Computed values

According to GGA-PBEsol, Pb2ZrNbO6 (P4/mmm) (at 20 GPa) has a density of electronic states g(E) within roughly 0.2 eV on either side of the Fermi level of 0.318 states/eV per atom.
According to MS2, HAlSe2 (Pnma) has a theoretical bandgap energy of 2.68 eV.